Mo (Im-3m), O-S pair (interstitial O and S on Mo's site), 108-site supercell, 4.09 Å apart, sharing 1 host neighbour, O beside 5 Mo by r2SCAN meta-GGA (remark: not checked against measurements; the interaction reaches far, so further shells and periodic images may matter) → binding energy (positive for attraction) 0.601 eV